First-principles data

We ran r²SCAN on palladium at a substitutional site in hcp Ni (space group #194) (1/36 substitution) and found that its a is 2.453 Å, its unit-cell parameter c is 4.097 Å, its average distance from the dopant site to its 12 nearest neighbors is 2.521 Å and its atomic volume change ΔΩ/Ω_0 is 1.436 %. When Zr2Ti2NbN5 (space group #166) is calculated with r²SCAN, the a is 3.120 Å and the unit-cell parameter c is 38.37 Å. We ran r²SCAN on Y7Pd2Se2 (space group Imm2) and found that its a is 3.905 Å, its b is 15.33 Å, its unit-cell parameter c is 9.456 Å, its ρ is 5.827 g/cc, its average distance from each atom to its closest neighbor is 2.925 Å and its closest atom–atom distance is 2.841 Å. We ran r²SCAN on La2BiS (space group #166) and found that its a is 4.443 Å and its unit-cell parameter c is 21.72 Å. We ran r²SCAN on Al2Se2Te (space group #109) and found that its a is 7.319 Å, its unit-cell parameter c is 10.79 Å, its ρ is 3.902 g/cc, its average distance from each atom to its closest neighbor is 2.446 Å and its average bond length from Se to its 3 closest atoms is 2.436 Å. We ran PBEsol on Bi substituting for Sn (site 1 of 3) in PdSn5 (space group Fmmm) (1 in 20) and found that its a is 9.350 Å, its b is 9.383 Å, its unit-cell parameter c is 13.65 Å, its average distance from the dopant site to its 10 nearest neighbors is 3.271 Å and its atomic volume change ΔΩ/Ω_0 is 1.115 %. We ran r²SCAN on zirconium replacing niobium in HfNbMn2 (space group #123) (1/8 substitution) and found that its a is 3.104 Å, its unit-cell parameter c is 6.233 Å, its average distance from the dopant site to its 8 nearest neighbors is 2.693 Å and its atomic volume change ΔΩ/Ω_0 is 0.894 %. We ran PBEsol on cerium replacing gadolinium in anti-ThCr2Si2-type Gd2BiO2 (10% Ce doping) and found that its a is 3.883 Å, its unit-cell parameter c is 13.32 Å, its average distance from the dopant site to its 4 nearest neighbors is 2.245 Å and its atomic volume change ΔΩ/Ω_0 is -0.667 %.